Calculated properties

When RbBa2TlI6 (space group R3) is calculated with HISS, the calculated band gap E_g is 5.03 eV.

When NbSn3S8 (space group P-3m1) (0.5 GPa) is calculated with rVV10 (remark: without LO-TO splitting), the highest-frequency Γ mode without LO–TO splitting is 324 cm⁻¹.